Simulation summary

Q: What does HSE06 give for an In dangling bond (backed by two P and one O) with added OH near the interface of Al2O3 on In-terminated InP(001) (site in InP, distance to interface 2 = 0.3 Å, lower (001) face terminated by cations, next to Al2O3) (remark: one site in one model; shallow levels aren't counted; a lower structure may be missing; the passivant also bonds to other atoms)?
A: The stable charge across the gap of InP is 0.00 e.